Computed values

We ran r2SCAN with HSE06 band edges on indium incorporated on the tin sublattice in rutile SnO2 (remark: a further charge may be stable; this method missed its lab check) and found that its most positive thermodynamically stable charge state is 0.00 e and its q_min (lowest stable charge state) is -1 e.
We ran DD-RSH-CAM on a magnesium interstitial in hawleyite (CdS) (remark: a further charge may be stable; a lower state may be missing; this method missed its lab check) and found that its most positive thermodynamically stable charge state is 2 e and its q_min (lowest stable charge state) is 0.00 e.
We ran HSE06 on a copper interstitial in ZB InP (remark: a lower state may be missing; this method missed its lab check) and found that its most positive thermodynamically stable charge state is 1 e and its q_min (lowest stable charge state) is 0.00 e.
We ran HSE06 on a chlorine interstitial in zinc blende InAs (remark: a lower state may be missing; this method missed its lab check) and found that its most positive thermodynamically stable charge state is 1 e and its q_min (lowest stable charge state) is 0.00 e.
When a sodium interstitial in ZnInGaO4 in R3m is calculated with HSE06 (remark: a lower state may be missing; this method missed its lab check), the most positive thermodynamically stable charge state is 1 e and the q_min (lowest stable charge state) is 0.00 e.
When a phosphorus interstitial in cubic BAs is calculated with DD-RSH-CAM (remark: a lower state may be missing; this method missed its lab check), the most positive thermodynamically stable charge state is 1 e and the q_min (lowest stable charge state) is -1 e.
We ran DD-RSH-CAM on yttrium incorporated on the hafnium sublattice in ordered Hf0.5Zr0.5O2 in P21 (ordered alloy) (remark: this method missed its lab check) and found that its most positive thermodynamically stable charge state is 1 e and its q_min (lowest stable charge state) is -1 e.
When molybdenum incorporated on the yttrium sublattice in cubic Y2O3 (Wyckoff 8a site, 6-fold coordinated by O, mean neighbour distance 2.28 Å) is calculated with HSE06, the most positive thermodynamically stable charge state is 3 e.
When Hf on Pb's site in Pb2ZrTiO6 in R3m (on the 3a site with 9 O neighbours at a mean 2.77 Å) is calculated with HSE06 (remark: a lower state may be missing; a further charge may be stable), the most positive thermodynamically stable charge state is 2 e and the q_min (lowest stable charge state) is 0.00 e.
When lithium incorporated on the germanium sublattice in α-GeSe is calculated with r2SCAN+rVV10 with HSE06 band edges (remark: this method missed its lab check), the most positive thermodynamically stable charge state is 0.00 e and the q_min (lowest stable charge state) is -1 e.
We ran r2SCAN with HSE06 band edges on a hydrogen interstitial in cuprite Cu2O and found that its most positive thermodynamically stable charge state is 1 e and its q_min (lowest stable charge state) is -1 e.
When cerium incorporated on the indium sublattice in c-In2O3 (Wyckoff position 24d, coordinated by 6 O at an average distance of 2.19 Å) is calculated with DD-RSH-CAM (remark: a lower state may be missing; a further charge may be stable; not checked against measurements), the most positive thermodynamically stable charge state is 1 e and the q_min (lowest stable charge state) is 0.00 e.
When a lithium interstitial in 4H-SiC is calculated with DD-RSH-CAM (remark: a lower state may be missing; this method missed its lab check), the most positive thermodynamically stable charge state is 1 e and the q_min (lowest stable charge state) is 0.00 e.
When a V atom substituting for Mo in a free-standing 2H-MoS2 monolayer at +4% biaxial strain is calculated with dielectric-dependent range-separated hybrid r2SCAN (remark: a charge is only barely stable), the maximum stable defect charge q_max is 1 e and the q_min (stable charge states) is -1 e.
When ruthenium incorporated on the aluminum sublattice in CuAu-I Ga0.5Al0.5As (ordered alloy) is calculated with DD-RSH-CAM, the most positive thermodynamically stable charge state is 1 e and the q_min (lowest stable charge state) is -2 e.
When a zinc interstitial in wurtzite InN in P63mc is calculated with r2SCAN with HSE06 band edges (remark: a further charge may be stable; a lower state may be missing; this method missed its lab check), the most positive thermodynamically stable charge state is 2 e and the q_min (lowest stable charge state) is 0.00 e.
When fluorine incorporated on the tellurium sublattice in rhombohedral Bi2Te3 in R-3m (Wyckoff 3a site, 6-fold coordinated by Bi, mean neighbour distance 3.27 Å) is calculated with HSE06 (remark: this method missed its lab check), the most positive thermodynamically stable charge state is 1 e and the q_min (lowest stable charge state) is -1 e.
We ran HSE06 on tin on a lattice site in t-Te (remark: a further charge may be stable; this method missed its lab check) and found that its most positive thermodynamically stable charge state is 0.00 e and its q_min (lowest stable charge state) is -2 e.
We ran HSE06 on sulfur incorporated on the phosphorus sublattice in ordered InAs0.25P0.75 in P-43m (ordered alloy) (remark: this method missed its lab check) and found that its most positive thermodynamically stable charge state is 1 e and its q_min (lowest stable charge state) is 0.00 e.
When Cl on Si's site in diamond cubic Si in Fd-3m is calculated with HSE06 (remark: a charge may not be stable), the most positive thermodynamically stable charge state is 2 e.
When a potassium interstitial in zinc blende GaAs in F-43m is calculated with HSE06 (remark: a lower state may be missing; this method missed its lab check), the most positive thermodynamically stable charge state is 1 e and the q_min (lowest stable charge state) is 0.00 e.
When a magnesium interstitial in Si2CN4 in Aea2 is calculated with DD-RSH-CAM (remark: a lower state may be missing; the carriers may be the host's own; a further charge may be stable; this method missed its lab check), the most positive thermodynamically stable charge state is 2 e and the q_min (lowest stable charge state) is 1 e.
When zinc incorporated on the aluminum sublattice in Al7BN8 in Cm (ordered-alloy cell, site 4b, N coordination number 4, mean interatomic distance to these N atoms 1.90 Å) is calculated with DD-RSH-CAM (remark: a further charge may be stable; this method missed its lab check), the most positive thermodynamically stable charge state is 3 e.
When hafnium incorporated on the yttrium sublattice in YAG (Y3Al5O12) in Ia-3d is calculated with r2SCAN with HSE06 band edges (remark: a further charge may be stable; this method missed its lab check), the most positive thermodynamically stable charge state is 1 e and the q_min (lowest stable charge state) is 0.00 e.